Computed values

elementary step H2O(ad) → OH(ad) + H(ad) on acac-modified Ru(10-15) (ligand density 1.8 nm⁻²), 1.69 nm² cell, acac: acetylacetonate
functional: rev-vdW-DF2
magnitude of the TS imaginary frequency with the slab atoms held fixed: 1030 1/cm
transition-state net Bader charge of the adsorbate: -0.29 e
change in forward activation energy on including zero-point energy: -0.20 eV